Calculated properties

non-crystalline Al2O3 carrying 7.2 fluorine atoms per nm² of surface, surface Al atom (bonded to F and 4 O, and to P of the adsorbate; 1.8 Å below the adsorbate-free surface's top heavy atom) beside intact adsorbed PH3, at a coverage of 0.90/nm²; PBEsol ΔSCF on r2SCAN+rVV10 geometries (remark: its lab check passed, but had no case like this; one small patch, and a learned potential made the glass; the surface is metastable, as it has a lower form; its calibration, in a metal, may not carry over); binding energy Eb of the aluminum 2p3/2 level with respect to the vacuum level of the surface without adsorbates (calibrated to one measured line): 81.42 eV
ABC-type thermal ALD of Mo on Mo(110) (A = MoCl4, B = O2, C = NH3), doses: 10 Pa for 2 s then 100 Pa for 10 s then 100 Pa for 10 s, with 5 s purges; a mean-field microkinetic model on RPBE//rev-vdW-DF2 (worse than guessing on published processes) (remark: this model missed its lab check; saturation is unsure, as dense layers rebuild the surface; no growth of Mo; that may be false, as this functional puts deposition too far uphill); net per-cycle Mo growth at 400 °C: -0.10 atoms/nm²